Simulation summary

## Au5Ba2Sb2As (space group P-4m2)
PBEsol results
volume per atom: 25 Å3/atom